Relaxed structures from a DFT study of Cu substituting for Ni at the coincidence interface of NiAl(110) with Si-terminated 3C-SiC(111)

They can include metastable forms and reference structures, such as a clean host or a free molecule. Learned potentials proposed many of the starting structures, and made any amorphous part.

A periodic cell (Al60C56CuNi59Si56), relaxed in r2SCAN with the first 48 atoms held:
232
Lattice="0 8.0993 0 -14.3177 0 0 -0.8607 0.5559 22.5271" pbc="T T T"
Ni -14.124 4.299 0.047
Ni -2.781 4.528 0.047
Al -9.763 6.338 0.011
Al -7.002 6.496 0.005
Ni -11.021 0.296 0.065
Ni -5.818 0.423 0.099
Ni -11.247 4.211 0.06
Ni -5.642 4.622 0.052
Ni -8.423 0.362 0.175
Si -0.983 2.911 19.941
Si -4.018 3.498 19.939
Si -2.995 0.574 19.981
Si -6.059 1.154 20.046
Si -12.248 2.318 19.992
Si -7.07 4.089 19.998
Si -10.185 4.643 19.998
Si -13.252 5.197 19.985
Si -1.98 5.768 19.963
Si -5.034 6.35 19.972
Si -8.126 6.944 19.963
Si -11.228 7.547 19.997
Si -14.271 8.115 19.969
Si -9.154 1.729 20.083
C -5.705 2.917 20.533
C -12.92 6.954 20.512
C -13.958 1.771 20.632
C -2.678 2.324 20.575
C -11.867 4.051 20.627
C -14.94 4.632 20.563
C -3.672 5.217 20.558
C -6.752 5.821 20.614
C -9.829 6.373 20.64
C -1.64 7.537 20.566
C -7.776 0.564 20.729
C -10.888 1.192 20.685
C -8.787 3.513 20.653
C -4.682 8.102 20.661
Ni -14.864 0.825 22.399
Ni -3.714 1.017 22.411
Al -13.605 2.851 22.443
Al -10.721 2.905 22.385
Al -2.242 3.004 22.447
Ni -9.293 4.966 22.406
Al -13.447 6.874 22.447
Al -7.948 3.015 22.503
Al -5.167 3.062 22.468
Al -2.092 6.977 22.46
Al -5.022 7.127 22.519
Al -1.277 0.377 1.84
Al -12.69 0.33 1.908
Al -4.179 0.422 1.942
Ni -14.18 2.37 1.927
Ni -2.778 2.426 1.885
Ni -5.645 2.452 1.939
Ni -14.104 6.421 1.864
Ni -11.238 6.397 1.932
Ni -2.696 6.469 1.935
Ni -11.268 2.329 1.973
Ni -8.467 2.386 1.972
Al -12.7 4.378 1.977
Al -9.836 4.388 1.989
Al -7.045 4.443 1.995
Al -1.283 4.423 1.958
Al -4.179 4.463 1.992
Ni -8.42 6.459 2.033
Ni -5.599 6.505 2.026
Al -9.843 0.35 2.094
Al -7.037 0.403 2.11
Ni -14.164 0.397 3.886
Ni -2.701 0.361 3.896
Al -1.309 2.396 3.947
Al -1.242 6.462 3.94
Ni -11.315 0.393 4.018
Ni -5.565 0.363 4.021
Al -12.738 2.393 3.974
Al -9.857 2.404 4.042
Al -7.006 2.415 4.048
Al -4.152 2.408 3.99
Ni -14.154 4.414 3.967
Ni -11.294 4.403 3.992
Ni -8.442 4.431 4.016
Ni -2.71 4.446 3.983
Ni -5.589 4.452 3.998
Al -12.722 6.45 3.977
Al -9.884 6.439 4.048
Al -4.13 6.463 3.991
Ni -8.441 0.372 4.113
Al -7.016 6.45 4.062
Al -1.267 0.383 5.934
Al -12.768 0.387 5.996
Al -4.101 0.379 5.98
Ni -14.19 2.423 5.98
Ni -11.327 2.411 6.027
Ni -2.709 2.425 6.044
Al -12.733 4.446 6.008
Al -4.15 4.418 5.998
Al -1.268 4.431 5.964
Ni -14.162 6.447 6.019
Ni -5.556 6.449 6.038
Ni -2.673 6.437 5.988
Al -9.894 0.391 6.062
Al -6.971 0.385 6.067
Ni -8.425 2.383 6.099
Ni -5.539 2.389 6.076
Al -9.874 4.439 6.057
Al -7.007 4.417 6.06
Ni -11.327 6.479 6.073
Ni -8.449 6.48 6.085
Ni -5.476 0.329 8.032
Ni -2.661 0.299 7.953
Ni -14.206 0.447 8.001
Ni -11.342 0.456 8.041
Al -12.8 2.44 8.014
Ni -14.211 4.42 7.997
Ni -2.684 4.455 7.952
Al -4.077 6.424 8.011
Ni -8.421 0.403 8.059
Al -9.904 2.442 8.07
Al -6.944 2.397 8.117
Al -4.088 2.371 8.132
Al -1.333 2.403 8.06
Ni -11.357 4.448 8.076
Ni -8.44 4.441 8.116
Ni -5.528 4.41 8.073
Al -6.973 6.445 8.062
Al -12.772 6.497 8.095
Al -9.903 6.486 8.099
Al -1.223 6.458 8.059
Al -6.902 0.313 10.042
Al -4.046 0.32 10.023
Al -12.79 0.442 10.018
Al -1.296 0.386 10.02
Ni -11.497 2.442 10.034
Al -4.079 4.38 10.017
Al -1.316 4.407 10.017
Al -12.8 4.495 10.018
Ni -5.412 6.415 10.015
Al -9.894 0.402 10.072
Ni -14.293 2.478 10.061
Al -9.925 4.532 10.051
Al -6.974 4.495 10.067
Ni -2.604 6.358 10.064
Ni -8.387 6.567 10.051
Ni -5.498 2.287 10.245
Cu -8.466 2.359 10.156
Ni -11.351 6.633 10.155
Ni -14.144 6.543 10.314
Ni -2.737 2.313 10.847
Si -12.205 2.288 12.323
Si -2.065 5.785 12.341
Si -5.129 6.336 12.329
Si -6.093 1.154 12.431
Si -9.154 1.7 12.441
Si -0.938 2.856 12.373
Si -13.298 5.23 12.432
Si -8.172 6.882 12.372
Si -11.213 7.429 12.414
Si -14.271 7.993 12.42
Si -3.029 0.539 12.479
Si -4.102 3.429 12.484
Si -7.151 4.02 12.491
Si -10.205 4.606 12.488
C -10.868 1.111 13.035
C -13.914 1.68 13.003
C -2.679 2.299 13.049
C -0.681 4.613 13.021
C -3.749 5.192 13.028
C -4.742 8.071 13.044
C -7.794 0.539 13.057
C -5.781 2.871 13.119
C -8.843 3.435 13.113
C -11.925 4.029 13.052
C -6.795 5.772 13.082
C -9.845 6.336 13.119
C -12.902 6.917 13.128
C -1.671 7.491 13.069
Si -10.87 1.133 14.944
Si -13.931 1.708 14.921
Si -0.66 4.611 14.926
Si -3.729 5.193 14.932
Si -4.739 8.076 14.946
Si -7.799 0.555 14.958
Si -2.688 2.301 14.956
Si -5.77 2.873 15
Si -8.833 3.446 14.995
Si -11.906 4.03 14.952
Si -6.785 5.773 14.96
Si -9.844 6.347 14.983
Si -12.907 6.92 14.989
Si -1.667 7.496 14.955
C -1.322 1.147 15.549
C -13.608 3.454 15.55
C -2.354 4.045 15.546
C -12.567 0.571 15.58
C -4.389 1.718 15.574
C -7.466 2.292 15.617
C -10.537 2.874 15.595
C -5.418 4.624 15.582
C -8.478 5.195 15.601
C -11.543 5.767 15.599
C -14.618 6.347 15.571
C -3.371 6.93 15.562
C -6.432 7.513 15.584
C -9.5 8.097 15.594
Si -1.325 1.154 17.446
Si -13.599 3.468 17.448
Si -2.344 4.054 17.438
Si -12.572 0.577 17.469
Si -4.389 1.726 17.473
Si -7.455 2.303 17.514
Si -10.526 2.883 17.497
Si -5.407 4.628 17.467
Si -8.472 5.197 17.482
Si -11.544 5.773 17.483
Si -14.612 6.356 17.463
Si -3.361 6.938 17.456
Si -6.425 7.522 17.473
Si -9.5 8.106 17.485
C -3.021 0.581 18.081
C -6.088 1.147 18.128
C -12.236 2.317 18.103
C -0.982 2.896 18.054
C -4.034 3.476 18.052
C -7.106 4.057 18.103
C -10.171 4.626 18.11
C -13.242 5.197 18.078
C -1.993 5.791 18.063
C -5.06 6.376 18.084
C -8.13 6.952 18.093
C -11.193 7.528 18.104
C -14.276 8.115 18.072
C -9.158 1.735 18.162

A periodic cell (Al60C56CuNi59Si56), relaxed in r2SCAN with the first 48 atoms held:
232
Lattice="0 8.0993 0 -14.3177 0 0 -0.8607 0.5559 22.5271" pbc="T T T"
Ni -14.124 4.299 0.047
Ni -2.781 4.528 0.047
Al -9.763 6.338 0.011
Al -7.002 6.496 0.005
Ni -11.021 0.296 0.065
Ni -5.818 0.423 0.099
Ni -11.247 4.211 0.06
Ni -5.642 4.622 0.052
Ni -8.423 0.362 0.175
Si -0.983 2.911 19.941
Si -4.018 3.498 19.939
Si -2.995 0.574 19.981
Si -6.059 1.154 20.046
Si -12.248 2.318 19.992
Si -7.07 4.089 19.998
Si -10.185 4.643 19.998
Si -13.252 5.197 19.985
Si -1.98 5.768 19.963
Si -5.034 6.35 19.972
Si -8.126 6.944 19.963
Si -11.228 7.547 19.997
Si -14.271 8.115 19.969
Si -9.154 1.729 20.083
C -5.705 2.917 20.533
C -12.92 6.954 20.512
C -13.958 1.771 20.632
C -2.678 2.324 20.575
C -11.867 4.051 20.627
C -14.94 4.632 20.563
C -3.672 5.217 20.558
C -6.752 5.821 20.614
C -9.829 6.373 20.64
C -1.64 7.537 20.566
C -7.776 0.564 20.729
C -10.888 1.192 20.685
C -8.787 3.513 20.653
C -4.682 8.102 20.661
Ni -14.864 0.825 22.399
Ni -3.714 1.017 22.411
Al -13.605 2.851 22.443
Al -10.721 2.905 22.385
Al -2.242 3.004 22.447
Ni -9.293 4.966 22.406
Al -13.447 6.874 22.447
Al -7.948 3.015 22.503
Al -5.167 3.062 22.468
Al -2.092 6.977 22.46
Al -5.022 7.127 22.519
Al -1.28 0.373 1.84
Al -12.692 0.325 1.907
Al -4.181 0.418 1.942
Ni -14.182 2.365 1.927
Ni -5.647 2.447 1.939
Ni -2.779 2.423 1.886
Ni -14.106 6.419 1.86
Ni -11.24 6.392 1.929
Ni -2.698 6.464 1.935
Ni -11.271 2.325 1.975
Ni -8.468 2.38 1.975
Al -12.703 4.372 1.98
Al -9.838 4.383 1.989
Al -7.047 4.438 1.994
Al -1.283 4.418 1.96
Al -4.181 4.458 1.991
Ni -8.421 6.454 2.03
Ni -5.601 6.501 2.025
Al -9.845 0.344 2.092
Al -7.037 0.397 2.109
Ni -2.706 0.349 3.899
Ni -14.168 0.383 3.881
Al -1.246 6.449 3.941
Ni -11.319 0.38 4.012
Ni -5.569 0.352 4.021
Al -12.742 2.38 3.978
Al -9.863 2.392 4.043
Al -7.008 2.404 4.049
Al -4.158 2.395 3.993
Al -1.312 2.383 3.952
Ni -14.159 4.398 3.976
Ni -11.298 4.391 3.995
Ni -8.445 4.417 4.015
Ni -5.594 4.439 3.995
Ni -2.715 4.434 3.981
Al -12.726 6.436 3.973
Al -9.885 6.426 4.043
Al -4.136 6.451 3.988
Ni -8.445 0.364 4.107
Al -7.021 6.438 4.06
Al -1.276 0.366 5.932
Al -12.774 0.37 5.989
Al -4.111 0.363 5.984
Ni -14.191 2.406 5.996
Ni -11.325 2.394 6.038
Ni -2.723 2.406 6.047
Al -12.738 4.426 6.013
Al -4.161 4.399 5.995
Al -1.275 4.412 5.967
Ni -14.164 6.427 6.012
Ni -5.565 6.432 6.035
Ni -2.693 6.419 5.985
Al -9.899 0.371 6.057
Al -6.977 0.366 6.063
Ni -8.432 2.366 6.094
Ni -5.554 2.368 6.091
Al -9.88 4.419 6.057
Al -7.013 4.399 6.057
Ni -11.326 6.459 6.061
Ni -8.454 6.457 6.084
Ni -2.704 4.438 7.949
Ni -5.494 0.313 8.037
Ni -2.673 0.277 7.959
Ni -14.213 0.432 7.996
Ni -11.352 0.426 8.027
Ni -8.423 0.37 8.036
Al -12.795 2.418 8.024
Al -1.337 2.384 8.045
Ni -14.214 4.401 8.017
Al -4.099 6.407 8.019
Al -1.244 6.436 8.021
Al -9.898 2.41 8.087
Al -6.97 2.374 8.141
Al -4.098 2.352 8.142
Ni -11.357 4.429 8.085
Ni -8.448 4.407 8.109
Ni -5.54 4.388 8.069
Al -6.982 6.422 8.064
Al -12.765 6.472 8.075
Al -9.902 6.455 8.099
Al -4.072 0.297 10.034
Al -12.783 0.42 10.015
Al -9.881 0.382 10.046
Al -1.317 0.395 10.021
Ni -11.475 2.409 10.046
Al -1.371 4.34 10.001
Al -12.777 4.444 10.044
Al -4.11 4.374 10.018
Ni -5.456 6.406 10.023
Al -6.961 0.334 10.051
Ni -8.531 2.315 10.11
Ni -14.294 2.453 10.057
Al -7.004 4.431 10.058
Al -9.905 4.463 10.065
Ni -2.602 6.34 10.051
Ni -8.38 6.531 10.058
Ni -11.325 6.605 10.147
Ni -5.511 2.268 10.256
Cu -14.188 6.478 10.29
Ni -2.757 2.3 10.86
Si -12.19 2.289 12.329
Si -2.064 5.785 12.341
Si -5.13 6.338 12.33
Si -6.085 1.16 12.429
Si -9.136 1.73 12.383
Si -0.939 2.86 12.378
Si -8.169 6.886 12.374
Si -11.206 7.433 12.402
Si -14.265 8.03 12.443
Si -3.028 0.541 12.483
Si -4.101 3.433 12.488
Si -7.151 4.021 12.495
Si -10.197 4.616 12.499
Si -13.273 5.2 12.453
C -7.791 0.548 13.041
C -10.848 1.114 13.018
C -13.906 1.7 13.018
C -0.675 4.617 13.022
C -3.746 5.195 13.03
C -4.737 8.072 13.046
C -2.676 2.301 13.052
C -5.778 2.874 13.123
C -8.838 3.444 13.12
C -11.907 4.023 13.073
C -6.793 5.773 13.083
C -9.842 6.345 13.122
C -12.904 6.916 13.11
C -1.664 7.495 13.065
Si -7.797 0.56 14.948
Si -10.858 1.135 14.933
Si -13.925 1.716 14.93
Si -0.656 4.614 14.928
Si -3.726 5.196 14.934
Si -4.736 8.077 14.946
Si -2.686 2.303 14.959
Si -5.767 2.875 15.002
Si -8.829 3.449 14.997
Si -11.896 4.029 14.964
Si -6.783 5.776 14.96
Si -9.839 6.352 14.985
Si -12.904 6.922 14.98
Si -1.662 7.499 14.955
C -2.351 4.047 15.547
C -12.56 0.573 15.572
C -1.318 1.15 15.55
C -4.387 1.72 15.575
C -7.462 2.294 15.617
C -10.531 2.872 15.6
C -13.603 3.459 15.557
C -5.415 4.626 15.583
C -8.476 5.198 15.604
C -11.54 5.771 15.599
C -14.613 6.35 15.57
C -3.366 6.933 15.562
C -6.431 7.517 15.581
C -9.494 8.1 15.592
Si -1.322 1.155 17.447
Si -2.342 4.055 17.439
Si -12.568 0.578 17.465
Si -4.387 1.727 17.474
Si -7.453 2.303 17.514
Si -10.522 2.882 17.498
Si -13.597 3.471 17.451
Si -5.406 4.63 17.468
Si -8.471 5.199 17.483
Si -11.542 5.776 17.483
Si -14.609 6.358 17.463
Si -3.359 6.94 17.457
Si -6.424 7.524 17.471
Si -9.497 8.109 17.484
C -3.019 0.582 18.081
C -6.086 1.148 18.128
C -12.234 2.317 18.103
C -0.981 2.898 18.055
C -4.033 3.478 18.052
C -7.104 4.058 18.103
C -10.169 4.628 18.11
C -13.24 5.2 18.079
C -1.991 5.793 18.062
C -5.059 6.378 18.083
C -8.128 6.954 18.093
C -11.19 7.53 18.103
C -14.273 8.116 18.07
C -9.155 1.736 18.163

A periodic cell (Al60C56CuNi59Si56), relaxed in r2SCAN with the first 48 atoms held:
232
Lattice="0 8.0993 0 -14.3177 0 0 -0.8607 0.5559 22.5271" pbc="T T T"
Ni -14.124 4.299 0.047
Ni -2.781 4.528 0.047
Al -9.763 6.338 0.011
Al -7.002 6.496 0.005
Ni -11.021 0.296 0.065
Ni -5.818 0.423 0.099
Ni -11.247 4.211 0.06
Ni -5.642 4.622 0.052
Ni -8.423 0.362 0.175
Si -0.983 2.911 19.941
Si -4.018 3.498 19.939
Si -2.995 0.574 19.981
Si -6.059 1.154 20.046
Si -12.248 2.318 19.992
Si -7.07 4.089 19.998
Si -10.185 4.643 19.998
Si -13.252 5.197 19.985
Si -1.98 5.768 19.963
Si -5.034 6.35 19.972
Si -8.126 6.944 19.963
Si -11.228 7.547 19.997
Si -14.271 8.115 19.969
Si -9.154 1.729 20.083
C -5.705 2.917 20.533
C -12.92 6.954 20.512
C -13.958 1.771 20.632
C -2.678 2.324 20.575
C -11.867 4.051 20.627
C -14.94 4.632 20.563
C -3.672 5.217 20.558
C -6.752 5.821 20.614
C -9.829 6.373 20.64
C -1.64 7.537 20.566
C -7.776 0.564 20.729
C -10.888 1.192 20.685
C -8.787 3.513 20.653
C -4.682 8.102 20.661
Ni -14.864 0.825 22.399
Ni -3.714 1.017 22.411
Al -13.605 2.851 22.443
Al -10.721 2.905 22.385
Al -2.242 3.004 22.447
Ni -9.293 4.966 22.406
Al -13.447 6.874 22.447
Al -7.948 3.015 22.503
Al -5.167 3.062 22.468
Al -2.092 6.977 22.46
Al -5.022 7.127 22.519
Al -1.278 0.372 1.841
Al -12.69 0.324 1.907
Al -4.179 0.417 1.943
Ni -14.179 2.365 1.925
Ni -5.645 2.446 1.937
Ni -2.779 2.422 1.884
Ni -14.104 6.417 1.865
Ni -11.238 6.391 1.932
Ni -2.697 6.463 1.937
Ni -11.267 2.324 1.972
Ni -8.465 2.379 1.972
Al -12.7 4.372 1.977
Al -9.835 4.382 1.988
Al -7.044 4.438 1.995
Al -1.283 4.418 1.958
Al -4.179 4.458 1.992
Ni -8.417 6.453 2.033
Ni -5.598 6.499 2.029
Al -9.842 0.341 2.092
Al -7.034 0.395 2.11
Ni -2.702 0.35 3.899
Ni -14.164 0.383 3.883
Al -1.306 2.382 3.944
Al -1.243 6.449 3.942
Ni -5.563 0.347 4.026
Ni -11.314 0.379 4.013
Al -12.736 2.379 3.973
Al -9.859 2.39 4.037
Al -7.003 2.401 4.046
Al -4.154 2.394 3.991
Ni -14.154 4.401 3.968
Ni -11.293 4.392 3.991
Ni -8.44 4.415 4.013
Ni -5.588 4.437 3.998
Ni -2.71 4.432 3.984
Al -12.721 6.436 3.976
Al -9.881 6.426 4.048
Al -4.13 6.449 3.997
Ni -8.439 0.361 4.11
Al -7.015 6.436 4.066
Al -1.264 0.362 5.933
Al -12.766 0.365 5.99
Al -4.103 0.361 5.989
Ni -14.184 2.402 5.979
Ni -11.32 2.389 6.027
Ni -2.699 2.403 6.032
Al -12.73 4.422 6.008
Al -4.148 4.398 5.999
Al -1.266 4.41 5.965
Ni -14.158 6.423 6.018
Ni -2.674 6.415 5.994
Al -9.893 0.366 6.06
Al -6.97 0.365 6.067
Ni -8.434 2.364 6.081
Ni -5.547 2.369 6.081
Al -9.874 4.418 6.053
Al -7.006 4.399 6.059
Ni -5.557 6.432 6.052
Ni -11.326 6.455 6.072
Ni -8.448 6.458 6.093
Ni -2.649 0.273 7.953
Ni -14.2 0.417 7.998
Ni -11.347 0.42 8.027
Ni -8.413 0.369 8.049
Al -12.792 2.411 8.014
Ni -14.205 4.392 7.997
Ni -2.68 4.429 7.96
Al -4.079 6.404 8.017
Ni -5.489 0.315 8.058
Al -9.897 2.404 8.081
Al -6.98 2.378 8.11
Al -4.076 2.351 8.099
Al -1.322 2.377 8.059
Ni -11.348 4.419 8.074
Ni -8.448 4.406 8.107
Ni -5.525 4.395 8.074
Al -6.98 6.421 8.075
Al -1.215 6.431 8.056
Al -12.764 6.465 8.098
Al -9.904 6.453 8.103
Al -4.017 0.257 10.014
Al -12.776 0.404 10.013
Al -1.278 0.361 10.021
Ni -11.485 2.41 10.038
Al -4.066 4.395 10.02
Al -1.302 4.376 10.019
Al -12.785 4.46 10.019
Ni -5.434 6.399 10.026
Al -6.965 0.301 10.078
Al -9.891 0.385 10.053
Ni -8.526 2.305 10.1
Ni -14.275 2.448 10.067
Al -9.907 4.445 10.059
Al -7.011 4.452 10.059
Ni -2.577 6.335 10.061
Ni -8.41 6.525 10.067
Cu -5.491 2.266 10.249
Ni -11.327 6.59 10.171
Ni -14.122 6.501 10.313
Ni -2.768 2.299 10.841
Si -12.202 2.293 12.319
Si -2.062 5.79 12.341
Si -5.133 6.336 12.336
Si -9.143 1.734 12.384
Si -0.938 2.858 12.372
Si -13.3 5.236 12.429
Si -8.177 6.886 12.383
Si -11.209 7.439 12.415
Si -14.271 8.002 12.421
Si -3.038 0.542 12.482
Si -6.11 1.135 12.46
Si -4.09 3.443 12.495
Si -7.157 4.027 12.488
Si -10.209 4.623 12.493
C -10.855 1.123 13.018
C -13.912 1.686 13.004
C -2.676 2.302 13.05
C -11.928 4.036 13.049
C -0.682 4.617 13.021
C -3.746 5.201 13.037
C -7.811 0.547 13.06
C -5.78 2.87 13.103
C -8.846 3.451 13.115
C -6.798 5.776 13.087
C -9.848 6.346 13.127
C -12.902 6.925 13.126
C -1.672 7.497 13.066
C -4.743 8.069 13.054
Si -10.865 1.139 14.933
Si -13.93 1.713 14.921
Si -0.66 4.614 14.925
Si -3.727 5.198 14.937
Si -7.808 0.56 14.958
Si -2.687 2.303 14.958
Si -5.771 2.876 14.993
Si -8.835 3.454 14.993
Si -11.907 4.034 14.951
Si -6.788 5.778 14.963
Si -9.845 6.353 14.99
Si -12.907 6.925 14.987
Si -1.667 7.5 14.955
Si -4.74 8.078 14.952
C -1.321 1.15 15.55
C -2.354 4.048 15.548
C -12.564 0.576 15.575
C -4.39 1.723 15.573
C -7.467 2.298 15.613
C -10.538 2.878 15.593
C -13.608 3.457 15.55
C -5.418 4.626 15.58
C -8.48 5.2 15.605
C -11.545 5.771 15.6
C -14.618 6.351 15.57
C -3.37 6.934 15.566
C -6.436 7.518 15.585
C -9.503 8.102 15.597
Si -1.324 1.156 17.446
Si -13.599 3.47 17.448
Si -2.344 4.055 17.439
Si -12.571 0.58 17.466
Si -4.39 1.729 17.473
Si -7.455 2.306 17.512
Si -10.527 2.885 17.495
Si -5.408 4.63 17.467
Si -8.473 5.199 17.483
Si -11.545 5.775 17.484
Si -14.611 6.358 17.463
Si -3.361 6.941 17.459
Si -6.427 7.525 17.473
Si -9.502 8.11 17.486
C -3.021 0.583 18.081
C -6.089 1.149 18.127
C -12.236 2.319 18.102
C -0.982 2.898 18.054
C -4.034 3.479 18.052
C -7.106 4.059 18.103
C -10.171 4.628 18.11
C -13.243 5.199 18.078
C -1.993 5.793 18.063
C -5.061 6.378 18.083
C -8.131 6.955 18.094
C -11.194 7.53 18.105
C -14.275 8.117 18.07
C -9.158 1.738 18.161

A periodic cell (Al60C56CuNi59Si56), relaxed in r2SCAN with the first 48 atoms held:
232
Lattice="0 8.0993 0 -14.3177 0 0 -0.8607 0.5559 22.5271" pbc="T T T"
Ni -14.124 4.299 0.047
Ni -2.781 4.528 0.047
Al -9.763 6.338 0.011
Al -7.002 6.496 0.005
Ni -11.021 0.296 0.065
Ni -5.818 0.423 0.099
Ni -11.247 4.211 0.06
Ni -5.642 4.622 0.052
Ni -8.423 0.362 0.175
Si -0.983 2.911 19.941
Si -4.018 3.498 19.939
Si -2.995 0.574 19.981
Si -6.059 1.154 20.046
Si -12.248 2.318 19.992
Si -7.07 4.089 19.998
Si -10.185 4.643 19.998
Si -13.252 5.197 19.985
Si -1.98 5.768 19.963
Si -5.034 6.35 19.972
Si -8.126 6.944 19.963
Si -11.228 7.547 19.997
Si -14.271 8.115 19.969
Si -9.154 1.729 20.083
C -5.705 2.917 20.533
C -12.92 6.954 20.512
C -13.958 1.771 20.632
C -2.678 2.324 20.575
C -11.867 4.051 20.627
C -14.94 4.632 20.563
C -3.672 5.217 20.558
C -6.752 5.821 20.614
C -9.829 6.373 20.64
C -1.64 7.537 20.566
C -7.776 0.564 20.729
C -10.888 1.192 20.685
C -8.787 3.513 20.653
C -4.682 8.102 20.661
Ni -14.864 0.825 22.399
Ni -3.714 1.017 22.411
Al -13.605 2.851 22.443
Al -10.721 2.905 22.385
Al -2.242 3.004 22.447
Ni -9.293 4.966 22.406
Al -13.447 6.874 22.447
Al -7.948 3.015 22.503
Al -5.167 3.062 22.468
Al -2.092 6.977 22.46
Al -5.022 7.127 22.519
Al -1.28 0.369 1.841
Al -12.692 0.321 1.908
Al -4.181 0.414 1.942
Ni -14.182 2.363 1.927
Ni -5.647 2.443 1.94
Ni -2.781 2.42 1.885
Ni -14.106 6.414 1.863
Ni -11.241 6.386 1.927
Ni -2.699 6.461 1.935
Ni -11.271 2.321 1.975
Ni -8.468 2.376 1.977
Al -12.702 4.368 1.979
Al -9.839 4.378 1.989
Al -7.047 4.434 1.993
Al -1.285 4.414 1.958
Al -4.182 4.454 1.991
Ni -8.422 6.449 2.029
Ni -5.601 6.497 2.025
Al -9.847 0.338 2.094
Al -7.038 0.392 2.109
Ni -2.707 0.34 3.899
Ni -14.169 0.374 3.886
Al -1.315 2.373 3.949
Al -1.25 6.44 3.939
Ni -5.571 0.341 4.023
Ni -11.321 0.376 4.018
Al -12.743 2.371 3.978
Al -9.864 2.382 4.045
Al -7.009 2.393 4.049
Al -4.159 2.385 3.993
Ni -14.16 4.391 3.97
Ni -11.299 4.382 3.996
Ni -8.446 4.407 4.013
Ni -5.594 4.429 3.995
Ni -2.717 4.422 3.981
Al -12.726 6.428 3.975
Al -9.889 6.417 4.045
Al -4.135 6.44 3.99
Ni -8.447 0.353 4.11
Al -7.021 6.427 4.058
Al -1.277 0.349 5.935
Al -12.776 0.349 5.995
Al -4.112 0.347 5.983
Ni -14.199 2.387 5.986
Ni -11.33 2.374 6.043
Ni -2.721 2.387 6.048
Al -12.741 4.407 6.008
Al -4.159 4.383 5.996
Al -1.28 4.395 5.963
Ni -14.177 6.408 6.009
Ni -5.564 6.415 6.034
Ni -2.687 6.403 5.989
Al -6.98 0.349 6.065
Al -9.904 0.351 6.06
Ni -8.433 2.347 6.097
Ni -5.554 2.35 6.088
Al -9.88 4.401 6.054
Al -7.012 4.382 6.056
Ni -11.334 6.436 6.071
Ni -8.451 6.441 6.079
Ni -8.428 0.348 8.041
Ni -5.496 0.295 8.034
Ni -2.676 0.259 7.955
Ni -14.22 0.398 8.002
Ni -11.357 0.398 8.043
Al -12.812 2.39 8.019
Ni -14.223 4.381 7.996
Ni -2.696 4.42 7.952
Al -4.097 6.388 8.014
Al -4.101 2.334 8.136
Al -9.9 2.382 8.087
Al -6.969 2.354 8.138
Al -1.345 2.363 8.06
Ni -11.359 4.382 8.072
Ni -8.447 4.385 8.106
Ni -5.539 4.369 8.07
Al -12.784 6.443 8.076
Al -9.898 6.426 8.086
Al -6.98 6.402 8.063
Al -1.237 6.418 8.056
Al -4.07 0.288 10.032
Al -1.317 0.342 10.021
Al -12.816 0.412 10.014
Ni -11.495 2.386 10.042
Al -12.823 4.413 10.013
Al -4.1 4.352 10.014
Al -1.336 4.375 10.011
Ni -5.442 6.39 10.02
Al -6.954 0.31 10.051
Al -9.879 0.377 10.059
Ni -8.518 2.294 10.106
Ni -14.326 2.436 10.068
Al -9.891 4.404 10.062
Al -6.999 4.416 10.057
Ni -2.627 6.329 10.056
Ni -8.379 6.515 10.054
Cu -11.341 6.547 10.205
Ni -5.513 2.25 10.251
Ni -14.148 6.491 10.299
Ni -2.748 2.291 10.844
Si -12.192 2.296 12.326
Si -2.059 5.788 12.335
Si -5.126 6.34 12.33
Si -6.083 1.162 12.428
Si -9.131 1.739 12.386
Si -0.934 2.858 12.373
Si -13.293 5.233 12.43
Si -8.166 6.891 12.372
Si -14.258 8.002 12.419
Si -3.023 0.542 12.48
Si -4.095 3.433 12.485
Si -7.147 4.028 12.495
Si -10.198 4.627 12.492
Si -11.194 7.469 12.466
C -7.789 0.554 13.042
C -10.843 1.142 13.039
C -13.905 1.687 13.004
C -2.672 2.302 13.048
C -0.675 4.617 13.02
C -3.742 5.196 13.027
C -4.734 8.074 13.044
C -5.774 2.878 13.12
C -8.837 3.456 13.119
C -11.918 4.039 13.053
C -6.79 5.779 13.084
C -9.837 6.353 13.128
C -12.891 6.924 13.127
C -1.66 7.495 13.062
Si -7.795 0.564 14.948
Si -10.857 1.148 14.946
Si -13.924 1.714 14.922
Si -0.655 4.615 14.925
Si -3.724 5.197 14.931
Si -4.734 8.08 14.945
Si -2.683 2.304 14.956
Si -5.765 2.878 15
Si -8.828 3.456 14.996
Si -11.9 4.037 14.953
Si -6.781 5.78 14.961
Si -9.836 6.356 14.991
Si -12.901 6.926 14.991
Si -1.66 7.501 14.952
C -1.316 1.151 15.548
C -2.349 4.049 15.546
C -12.558 0.578 15.577
C -4.385 1.723 15.574
C -7.461 2.299 15.615
C -10.531 2.884 15.6
C -13.602 3.459 15.55
C -5.413 4.629 15.582
C -8.473 5.203 15.606
C -11.538 5.774 15.602
C -14.612 6.352 15.57
C -3.364 6.934 15.56
C -6.429 7.521 15.581
C -9.493 8.106 15.595
Si -1.321 1.156 17.445
Si -13.596 3.471 17.448
Si -2.341 4.056 17.438
Si -12.568 0.581 17.468
Si -4.386 1.729 17.473
Si -7.452 2.306 17.513
Si -10.523 2.888 17.499
Si -5.404 4.632 17.467
Si -8.469 5.201 17.484
Si -11.541 5.777 17.485
Si -14.608 6.359 17.463
Si -3.358 6.941 17.455
Si -6.423 7.527 17.471
Si -9.496 8.111 17.486
C -3.018 0.583 18.08
C -6.086 1.15 18.127
C -12.233 2.32 18.103
C -0.98 2.899 18.054
C -4.032 3.479 18.052
C -7.103 4.06 18.103
C -10.168 4.631 18.112
C -13.24 5.2 18.078
C -1.99 5.794 18.062
C -5.058 6.379 18.082
C -8.127 6.956 18.094
C -11.19 7.532 18.104
C -14.273 8.117 18.071
C -9.155 1.739 18.163
